We ran DFT-LDA on calcium dioxide (C2/c, no. 15) (ε_[010] = +1%, uniaxial) and found that its volume is 12 Å³ per atom.
We ran DFT (PBEsol) on Li3TaSe4 (P-43m, no. 215) and found that its hole mass (harmonic mean over directions) is 1.569 m_e, its shear modulus (Hill average) is 5.27 GPa, its Young's modulus (Hill average) is 13.44 GPa, its elastic constant C11 is 27.09 GPa and its elastic constant C12 is 1.39 GPa.
When CsRbMg2Cl6 (Fm-3m, no. 225) is calculated with HSE06 hybrid DFT, the calculated band gap is 5.6 eV.
When CsBrF2 (P63/mmc) is calculated with DFT (PBEsol), the static dielectric constant is 6.